elemental tantalum (Ta) [Im-3m], (001)-oriented surface, 11.5-Å-thick slab
functional: PBE
remark: doubtful: it includes the strain energy of another functional's geometry
surface formation energy: 2.59 J/m^2
experimental value: Ta (bcc, Im-3m): mean surface energy = 2.9 J/m² (value for 0 K)

(110)-oriented CsCl-type MgRh surface, 6.6-Å-thick slab
functional: rVV10
remark: doubtful: it includes the strain energy of another functional's geometry
surface formation energy: 1.72 J/m^2

(110)-oriented TaMo₂ surface [Fmmm], 3.9-Å-thick slab
functional: MACE-MPA-0 (machine-learned potential)
surface formation energy: 2.86 J/m^2

(11-20)-oriented ScCrC₂ surface [P6₃/mmc], 4.9-Å-thick slab
functional: MACE-MPA-0 (machine-learned potential)
surface formation energy: 2.28 J/m^2